Calculated properties

SiMe3Cl adsorbed on GaN(0001), with three F for every four top Ga atoms (coverage 0.95 per nm², reacted: split into SiC3H9 (on F) and Cl (on Ga), 1 Si-Cl bond opened) was studied in r2SCAN+rVV10 (remark: not checked against measurements; the slab has an unscreened polarization field; other products may be lower), where its reactive adsorption energy from the gas (negative if exothermic) equals -2.13 eV. GaMe3 adsorbed on bare Si(111), with adatoms and rest atoms (2×2) (coverage 0.65 per nm², reacted: split into GaC2H6 (on Si) and CH3 (on Si), 1 Ga-C bond opened) was studied in r2SCAN+rVV10 (remark: this method missed its lab check; other products may be lower), where its reactive adsorption energy from the gas (negative if exothermic) equals -2.53 eV.